Calculated properties

r2SCAN gives In on Si's site near the interface of amorphous SiO2 on amorphous InGaZnO4 (5.8 Å into the amorphous SiO2 from interface 2, at a site bonded to 4 O, Fermi level at the VBM of amorphous InGaZnO4, against tetragonal In and Si) (remark: one site in one model; not converged with the cell's size; not checked against measurements) a formation energy (q = +2) of 5.96 eV and a formation energy (q = +1) of 6.39 eV.